Calculated properties

According to HSE06, the neutral Sn vacancy (V_Sn) (site 2 of 2) in Sn4CaSe5 (space group Immm, no. 71) (supercell of 30 atoms) has a calculated largest gap near E_F of 0.619 eV and a calculated energy gap between occupied and unoccupied states of 0.000 eV.
According to r2SCAN, Hf2Nb2CN3 (space group P2/m) has a calculated E_g of 0.00 eV.
At the MS1 level, VIn3O4 (space group Imm2, no. 44) shows a harmonic average of the effective mass of holes over crystal directions of 0.373 m_e.
At the HSE06 level, a Cd substitutional on Pb (Cd_Pb) (site 2 of 2) in Pb3O4 (red lead) (space group Pbam, no. 55) (substitution level 1/12) shows a calculated largest gap near E_F of 2.098 eV and a calculated energy gap between occupied and unoccupied states of 2.098 eV. As measured, Pb3O4 (P42/mbc) has a band gap of 2.1 eV (n-type).